DFT results

Hf4N3 (space group I4/mmm) | r2SCAN meta-GGA | bulk modulus: 237 GPa
Li<sub>2</sub>Pt<sub>2</sub>Sn (space group #164) | r2SCAN+rVV10 | energy of formation: -0.47 eV/atom
Sr<sub>4</sub>Bi<sub>2</sub>O (space group #107) | r2SCAN+rVV10, without spin-orbit coupling, over all directions | mean electron mass: 0.26 m_e
SnLaSbO6 (space group P312) | HSE06 hybrid DFT | calculated band gap: 5.12 eV
TiNbGa (space group P63/mmc) | r2SCAN meta-GGA | plasma energy in r2SCAN: 3.40 eV | resistivity at 300 K of a square wire 8 nm wide in r2SCAN: 28.0 μΩ cm | phonon-limited resistivity at 77 K by Ziman's formula in r2SCAN: 3.05 μΩ cm | Drude lifetime of the electrons at 300 K in r2SCAN: 15.7 fs | rise of the phonon-limited resistivity with temperature at 300 K in r2SCAN: 0.381 % per K | ratio of the highest to the lowest resistivity by direction: 1.98
HfVO4 (space group P2/c) | r2SCANh | calculated least direct gap: 2.16 eV | calculated band gap with spin-orbit coupling: 1.98 eV | density: 7.97 g/cm³ | energy above competing phases: 9 meV/atom
CuV<sub>2</sub>O<sub>6</sub> (copper metavanadate) (space group #2) | derived from Berry phases for the Born charges (r2SCAN) | largest principal Born charge of V: 6.10 e
ZnIn<sub>2</sub>Te<sub>4</sub> (zinc indium telluride) (space group #10) | r2SCAN+rVV10 | bulk modulus: 31 GPa
YGaTe<sub>2</sub> (space group #11) | r2SCAN+rVV10 | bulk modulus: 56 GPa
Cu<sub>2</sub>HgGeTe<sub>2</sub>S<sub>2</sub> (space group #5) | HSE06 hybrid DFT | calculated band gap: 0.64 eV
MgGeP2 (space group I-42d) | r2SCAN meta-GGA | density: 2.99 g/cm³ | energy above competing phases: 4 meV/atom | cohesive energy: 3.49 eV/atom; vs experimental value: MgGeP2 (sphalerite, F-43m): density = 2.92 g/cm³ (298 K, X-ray)
MgZnTe2 (space group P-4m2) | phonons at Γ and the response to a field (r2SCAN+rVV10) | static permittivity, as AMSET was given it: 8.8 | polar phonon's effective energy: 29 meV
Cu<sub>2</sub>SiTe<sub>3</sub> (space group #9) | r2SCAN+rVV10 with independent particles and HSE06's gap, at long wavelengths | long-wave birefringence by independent particles: 0.243 | long-wave refractive index by independent particles: 3.55
Sr2Sn (space group Pnma) | an independent-particle absorption spectrum (r2SCAN, shifted to HSE06's gap) | calculated height of the onset of absorption above the band gap: 0.56 eV | birefringence at 589 nm: 0.790 | refractive index at 589 nm: 3.77
Mg<sub>2</sub>ZnS<sub>3</sub> (space group #9) | Boltzmann equation in r2SCAN+rVV10 | ratio of the best direction's lattice thermal conductivity to the worst's at 300 K by the Boltzmann equation in r2SCAN: 1.23 | lattice thermal conductivity in r2SCAN with dispersion forces at 300 K in the worst direction: 11.3 W/(m K) | mean width of the phonons, as a share of their frequency, at 300 K by the Boltzmann equation in r2SCAN: 0.91 % | mean lattice thermal conductivity at 300 K by the Boltzmann equation in r2SCAN: 12.70 W/(m K)
wurtzite magnesium sulphide (space group #186) | GGA-PBEsol | net moment: 0.00 μB/atom
Sc<sub>4</sub>Zn (space group #12), (40-3) surface plane | GGA-PBEsol | surface energy: 1.32 J/m2
Zr3Si (space group P42/n), compare: mixture | BEEF-vdW against the same mixture relaxed again | energy in BEEF-vdW above the mixture of its competing phases: 19 meV per atom
wolframite-type manganese molybdate, (110) surface plane | r2SCAN+U | surface energy: 0.67 J/m2
B2 ScZn (space group Pm-3m) | r2SCAN, from the optical spectrum | plasma energy of the free electrons: 4.76 eV
Pd<sub>13</sub>Ge<sub>2</sub> (space group #2) | r2SCAN meta-GGA | net moment: 0.00 μB/atom
CdIn<sub>2</sub>GeAs<sub>4</sub> (space group #121) | Boltzmann equation in r2SCAN+rVV10 | ratio of the best direction's lattice thermal conductivity to the worst's at 300 K by the Boltzmann equation in r2SCAN: 1.08 | lattice thermal conductivity in its worst direction at 300 K by the Boltzmann equation in r2SCAN: 9.30 W/(m K) | mean width of the phonons, as a share of their frequency, in r2SCAN with dispersion forces at 300 K: 1.1 % | mean lattice thermal conductivity at 300 K by the Boltzmann equation in r2SCAN: 9.78 W/(m K)
Sr<sub>3</sub>Rh<sub>2</sub>O<sub>7</sub> (space group #139) | r2SCAN meta-GGA | density: 6.16 g/cm³ | energy above competing phases: 36 meV/atom | cohesive energy: 5.04 eV/atom | states at Fermi level: 0.39 per eV per atom
GaNbI<sub>8</sub> (space group #12), temperature: 600, bands: hse06, carriers: holes, doping: 19 | strained cells' levels (r2SCAN, without spin-orbit coupling) | holes' deformation potential: 0.7 eV
NbP (niobium phosphide) (space group #109) | r2SCAN meta-GGA | net moment: 0.00 μB/atom
full-Heusler Co<sub>2</sub>MnSn | r2SCAN, with independent particles | film's extinction coefficient k at 365 nm: 2.96 | film's refractive index n at 365 nm: 2.09
SrPtSi (space group #187), (0001) surface plane | r2SCAN meta-GGA | work function: 1.94 eV
AlZr<sub>3</sub>N<sub>2</sub> (space group #194), (20-21) surface plane | r2SCAN meta-GGA | surface energy: 1.78 J/m2
SrPbGeO<sub>4</sub> (space group #19) | HSE06 hybrid DFT | energy of formation: -2.01 eV/atom
CuCo<sub>5</sub>S<sub>8</sub> (space group #216) | revTPSS | volume: 14.7 Å³/atom
YHfN2 (space group R-3m) | r2SCAN meta-GGA | spin polarisation of the current, negative for the minority spin: 0.00 % | lowest plasma frequency of any direction: 6.13 eV | highest plasma frequency of any direction: 6.84 eV | resistivity times mean free path: 12.1 10⁻¹⁶ Ω m² | resistivity times mean free path, along the best axis: 10.7 10⁻¹⁶ Ω m² | resistivity times mean free path, along the worst axis: 12.9 10⁻¹⁶ Ω m²
Zr<sub>4</sub>FeCo (space group #97) | r2SCAN meta-GGA | bulk modulus: 110 GPa